First-principles data

Crystal; Space group; Case; Functional; Remark; Result
BeZn3S4; P-43m; neutral S vacancy, 32-atom cell; r2SCAN meta-GGA; -; "average outward displacement of the defect's nearest neighbors -0.219 angstrom; max. displacement of host atoms 0.510 angstrom"
orthorhombic Pt4NiAl4Co; Amm2, no. 38; -; DFT (PBEsol); -; bulk elastic modulus 207 GPa
rhombohedral TiSiC2; R3m, no. 160; (11-20) face, 7.9 Å thick; r2SCAN meta-GGA; doubtful: the cells may differ in a second way, such as a distortion that only some of them made, so their differences needn't come from the stated change; ionization potential 4.21 eV
trigonal GaAl2P3; P31m, no. 157; -; HSEsol; -; calculated band gap Eg 2.29 eV